Sc6 Se1 Te2 in C2/m was studied in r2SCAN meta-GGA, where its computed E$_{gap}$ equals 0.00 eV.
Within r2SCAN+rVV10, In6 S2 Se3 in P2$_1$/m is found to have a computed E$_{gap}$ of 0.52 eV.
Within HSE06 hybrid DFT, Ag1 Hg1 I4 Li1 in I-4 is found to have a computed E$_{gap}$ of 2.64 eV.
Within HSE06 hybrid DFT, SrAu2O4 in I41/a is found to have a computed E$_{gap}$ of 3.33 eV.
SrAu2S2 in I41/amd was studied in HSE06 hybrid DFT, where its computed E$_{gap}$ equals 2.57 eV.
Within r2SCAN meta-GGA, Y5Os2O12 in C2/m is found to have a computed E$_{gap}$ of 0.55 eV.
Bi4 S1 Te5 in Cm was studied in HSE06 hybrid DFT (remark: without spin-orbit coupling), where its computed E$_{gap}$ equals 0.85 eV.